{"formula": "cobalt aluminum silicide (Co2AlSi2)", "sg": "No. 164", "case": "Zn at the Al position, 1 in 9", "xc": "r²SCAN+SOC", "ΔE_sub [eV]": 1.0}
{"formula": "intermetallic YUBi2", "sg": "No. 123", "xc": "HSE", "mean atomic volume [Å³/atom]": 32}